Calculated properties

compound; case; method; remark; segregation energy per solute, mean, from its most favourable site in bulk Cu (negative if bound) [eV]
O at the asymmetric 35.4° grain boundary (1 -4 1)/(-11 -4 5) (Σ27) in fcc Cu; lowest-energy solute arrangement identified, 4.92 per nm²; DFT-r2SCAN; "not checked against measurements; the solute changed the boundary's structure; a lower structure may exist"; -1.38